Computed values

- AlGa3P2As2 [I4/mmm]: HSE06 hybrid DFT electronic density of states near the Fermi level (within about 0.4 eV) 0.372 states/eV per atom
- BaZnGa2Al [I-4m2, #119], neutral V_Ba, 25-atom cell, from the pure elements: r2SCAN meta-GGA formation enthalpy 3.5 eV
- GdVO4 [I41/amd, #141], Y_Gd, 1 in 6: r2SCANh calculated width of the largest electronic gap close to E_F 4.226 eV, calculated gap between the highest occupied and lowest unoccupied levels 4.226 eV, total spin moment per cell 35 Bohr magnetons, largest atomic spin magnetic moment 6.950 Bohr magnetons
- Sc2Rh4Zn2B [I4/mmm, #139]: HSE06 hybrid DFT average volume per atom 14 A^3/atom
- CaCr2B6 [Immm, #71]: r2SCAN+rVV10 E_form -0.4 eV atom⁻¹
- TiAu4 [C2/m, #12], Ru_Ti, 1 in 6: HSE06 hybrid DFT electronic density of states near the Fermi level (within about 0.4 eV) 0.255 states/eV per atom, spin polarisation near the Fermi level 11.25 %, total spin moment per cell 6.01 Bohr magnetons, largest atomic spin magnetic moment 2.490 Bohr magnetons
- DyNiSb2 [P4/nmm, #129]: PBEsol+SOC net spin moment 1.2 μ_B/atom
- Na2ZrCl6 [R-3, #148], nanosheet, 1 layer: DFT-LDA (remark: doubtful: it includes the strain energy of another functional's geometry) E_form -2.0 eV atom⁻¹
- Sc4Ir3Ag [R-3m, #166]: r2SCAN meta-GGA average volume per atom 17 A^3/atom
- Lu2O2Se(11-20) [P-3m1, #164], 3.7 Å film: PBEsol+D3 E_vac − E_VBM 4.9 eV
- SrLa5In4(110) [P4/mmm, #123], 8.3 Å film: optPBE-vdW work function Φ 3.2 eV
- kotulskite (PdTe), P_Te, 1 in 16: HSE06 hybrid DFT electronic density of states near the Fermi level (within about 0.4 eV) 0.397 states/eV per atom
- Pd2B [Pnnm, #58], N_B, 1 in 8: r2SCAN+SOC (remark: doubtful: it includes the strain energy of another functional's geometry) substitution energy 2.3 eV
- BiAlO3, film with its surfaces parallel to the (001) planes, about 10 Å thick (on the ordered crystal's own axes), with Y for the outermost Bi: HISS+SOC E_vac − E_VBM 7.0 eV
- AgInSnTe4 [I-4, #82], Ga_Sn, 1 in 5: DFT (PBEsol) substitution energy -0.1 eV
- Ca5Sn2Sb [I4/mcm]: DFT (PBEsol) electronic density of states near the Fermi level (within about 0.4 eV) 0.343 states/eV per atom
- TaW5(100) [C2/m, #12], 19.0 Å film: r2SCAN+SOC work function Φ 4.2 eV
- Cu3AlTe4 [I-42m, #121]: PET-OMat-S (machine-learned potential) average volume per atom 27 A^3/atom
- SrMg2PtGe [I4mm], Ag substituting for Mg, 1 in 10: HSE06 hybrid DFT substitution energy 0.8 eV
- Ta2Nb2CrN5 [I4mm], (110) surface, 6.5 Å film: r2SCAN meta-GGA (remark: not the ground state) mean nearest-neighbour distance 2.092 Å, geometric slab thickness excluding atomic radii 4.670 Å
- ScTaCo2Bi2 [Pmn21], (100) surface, 4.3 Å film: r2SCAN meta-GGA surface energy γ 1.4 J/m²
- MnWO4 [Cmcm, #63], neutral V_W, 36-atom cell: DFT (PBEsol) (remark: not the ground state) calculated gap between the highest occupied and lowest unoccupied levels 0.191 eV
- Ba2AuP [Fm-3m, #225]: HSE06 hybrid DFT average volume per atom 31 A^3/atom
- Pb4O2SBr2 [C2/m, #12], nanosheet, 1 layer: HLE16 E_vac − E_VBM 6.9 eV